Computed values

DFT-PBEsol gives Li8Te3SeO16 (space group P2) a ΔH_f of -1.6 eV/atom. DFT-r2SCAN predicts that Mn2Pt10AsP (space group I4/mmm) has a ΔH_f of -0.5 eV/atom. DFT-PBEsol predicts that HgZn2S2Se (space group P3m1) has an elastic stiffness coefficient c13 of 45.15 GPa, an elastic stiffness coefficient c33 of 120.8 GPa, an elastic stiffness coefficient c44 of 21.70 GPa, a Poisson's ratio (Voigt–Reuss–Hill average) of 0.336, a polycrystalline P-wave velocity of 4.092 km s⁻¹ and a transverse sound velocity v_t of the polycrystalline aggregate of 2.033 km s⁻¹. MACE-MPA-0 (machine-learned potential) predicts that a neutral Zr-on-Ti antisite (site 1 of 2) in ZrTi4N2 (space group R-3m) (28-atom cell, from the pure elements) has a formation energy of 0.5 eV. DFT-HSE06 gives a La2RuCo3(10-10) slab (space group P6_3/mmc) (slab thickness = 4.4 Å) (remark: doubtful: it includes the strain energy of another functional's geometry) a surface energy per unit area of -0.2 J/m². DFT (LDA) gives a MoCoNi2Si5(010) slab (space group Imm2) (slab thickness = 3.8 Å) a density of states within about 0.2 eV of the Fermi energy of 0.778 states/eV per atom. SevenNet-l3i5 (machine-learned potential) gives Hf2PdCu2 (space group P4/mbm) (remark: doubtful: it relaxed to a cell whose proportions differ from the given one's by over 8%; without LO-TO splitting) a top zone-centre optical mode of 285 cm⁻¹. HSE12s gives a Mg3PtAu2(110) slab (space group P4/mmm) (slab thickness = 9.0 Å) a calculated energy band gap of 0.0 eV. DFT-PBEsol predicts that a neutral vacancy on the nickel sublattice (next to 6 Al, 2 Cu and 4 Ni) in Ni3CuAl2 (space group Cmmm) (supercell of 36 atoms) has a density of states within about 0.4 eV of the Fermi energy of 0.470 states/eV per atom. rVV10 predicts that an atomically thin sheet of SiTe (space group R-3m) (3 monolayers) (remark: doubtful) has a workfunction of 4.1 eV. DFT-r2SCAN gives an IrIn2BiO8(010) slab (space group Cmmm) (slab thickness = 6.9 Å) (remark: not the ground state) an electron affinity (EA) of 6.1 eV. PET-OMat-S (machine-learned potential) gives a Sr2AuCu(100) slab (space group P2_1/m) (slab thickness = 11.5 Å) a surface energy per unit area of 0.4 J/m². DFT-r2SCAN predicts that neutral arsenic on the phosphorus site (site 1 of 2) in In2PAs (space group Cm) (pure-element reservoirs, 32-atom supercell) has a formation energy of 0.0 eV. DFT-r2SCAN gives Ta3Nb2Mo (space group Cmmm) a crystallographic density D_x of 12.99 g/cm3, a mean nearest-neighbour (NN) spacing of 2.767 Å, a lattice parameter along the a axis of 3.277 Å, a lattice constant b of 13.73 Å, a lattice parameter c of 4.686 Å and an average distance from Nb to its 8 nearest neighbors of 2.831 Å. r2SCAN+SOC predicts that a Mg3IrAu2(110) slab (space group P4/mmm) (slab thickness = 8.8 Å) has a calculated energy band gap of 0.0 eV. DFT-r2SCAN predicts that UOSe (space group P4/nmm) (remark: doubtful) has a density of states within about 0.2 eV of the Fermi energy of 1.198 states/eV per atom and an electron spin polarization in an energy window around E_F of 99.98 %. DFT-r2SCAN gives an antimony substitutional on iridium (site 1 of 2) in Ir2Si (space group Pnma) (1 in every 16 substituted) a density of states within about 0.4 eV of the Fermi energy of 0.447 states/eV per atom. DFT (LDA) predicts that a neutral vacancy on the phosphorus sublattice (site 4 of 4) in In5Ga2P4As3 (space group Cm) (pure-element reservoirs, 42-atom supercell) (remark: doubtful: it includes the strain energy of another functional's geometry) has a formation energy of 2.8 eV. r2SCAN+D3(BJ) gives a bromine substitutional on selenium (site 4 of 4) in AlSe (space group P6_3mc) (1 in every 24 substituted) (remark: doubtful) a total spin magnetic moment of the cell of 0.375 μB and a largest single-site spin moment (m_max) of 0.015 μB. MS1 predicts that a BaN6(010) slab (space group P2_1/m) (slab thickness = 4.3 Å) (remark: doubtful: it includes the strain energy of another functional's geometry) has a surface energy per unit area of 0.2 J/m². BEEF-vdW predicts that a CaZnTeO5(110) slab (space group C2/c) (slab thickness = 10.1 Å) has a calculated energy band gap of 2.2 eV. DFT-PBEsol predicts that a neutral vacancy on the calcium sublattice in Ca2Sc2Sb2P (space group I4/mmm) (pure-element reservoirs, 35-atom supercell) has a formation energy of 1.6 eV. DFT-PBEsol predicts that a neutral vacancy on the zirconium sublattice in Mg3Zr (space group P6_3/mmc) (Zr-rich case, periodic cell with 24 atoms) has a formation energy of 0.9 eV. EAM (force field) predicts that NiCu2AgAl (space group Pm) has a bulk modulus of 114 GPa.